DFT results

Crystal, Theory, Remark, Result
OsSb2(010) [Pnnm] deposited on SiB3(100) [Imma], r²SCAN+rVV10, -, ideal work of separation 2.79 J m-2; minimum distance across the interface d_min 2.28 angstrom; interface dipole potential step ΔV -0.50 eV
I4/mmm MoSi2(110) on I4/mmm Sr2ZnN2(001), r²SCAN+rVV10, this method failed a lab check: work of separation, ideal work of separation 1.07 J m-2
I41md NbAs(103) on I4/mmm Bi2O2Te(101), r²SCAN+rVV10, this method failed a lab check: work of separation, ideal work of separation 0.57 J m-2
NiGe(001) [Pnma] deposited on Sb2Te3(0001) [R-3m], r²SCAN+rVV10, this method failed a lab check: work of separation, ideal work of separation 0.61 J m-2
YIr2(110) [Fd-3m] deposited on YNiBi(110) [F-43m], r²SCAN+rVV10, this method failed a lab check: work of separation, ideal work of separation 2.96 J m-2
MgS(100) [Fm-3m] deposited on Sr3P2O8(01-12) [R-3m], r²SCAN+rVV10, -, ideal work of separation 0.83 J m-2; minimum distance across the interface d_min 2.07 angstrom; interface dipole potential step ΔV 1.69 eV
Ti3AlC2(0001) [P63/mmc] deposited on ZrSe3(001) [P21/m], r²SCAN+rVV10, this method failed a lab check: work of separation, ideal work of separation 3.27 J m-2
Pd(111) bonded to C54-structured TiSi2(001), r²SCAN+rVV10, this method failed its lab check, ideal work of separation 4.36 J m-2; Wad (capped at 2γ_metal) 3.78 J m-2; Young's contact angle 0 °